Simulation summary

When Fr2SrP2O7 (space group C2/c) is calculated with r²SCAN, the volume is 17.9 Å³/atom.